- AlMe3 adsorbed on α-cristobalite SiO2(101) with 2.4 OSiMe3 and 2.4 OH per nm², molecular adsorption, coverage 0.61 nm⁻²: RPBE-D3//r²SCAN+rVV10 (remark: not checked against measurements; distant slab atoms move, so it may depend on the cell's size; one of several forms of this termination; counts from the monomer, though the vapour can be largely dimers) binding energy to the surface (negative if bound) -0.66 eV